Computed values

- clean W(110) surface after addition of 14.2 Cl/nm², recoil ejection of Cl from the surface, PKA: outermost Cl with 1 Cl–W bond to the surface, E_PKA = 4.749 eV, direction: outward normal, cell: 0.85 nm², temperature: 0 K, one trajectory: r2SCAN molecular dynamics surface-normal KE of Cl (t = 10.28 fs) 4.06 eV, surface-normal KE of Cl (t = 22.55 fs) 2.81 eV, surface-normal KE of Cl (t = 37.29 fs) 1.79 eV, surface-normal KE of Cl (t = 55.07 fs) 1.15 eV, surface-normal KE of Cl (t = 75.74 fs) 0.83 eV, surface-normal KE of Cl (t = 102.5 fs) 0.66 eV